Calculated properties

compound	space group	case	method	remark	²⁹Si isotropic hf coupling (Axx + Ayy + Azz)/3 [MHz]	²⁹Si anisotropic HFCC A_aniso (A∥ = A_iso + 2A_aniso) [MHz]
4H-SiC	#186	Ti_Si–O_i complex, 4H polytype, charge -1, spin 1/2, on the quasi-cubic site of Si, about Cs symmetry, nucleus: Si with 4 C at 1.84 to 1.91 Å, 2.97 Å from the atom with the most spin, mean of 2 alike	DFT-HSE06	this charge is never the stable one; sensitive to the k-mesh; rough, as it's sensitive to the k-mesh; the isotropic part lacks core polarization	-7.33	-1.92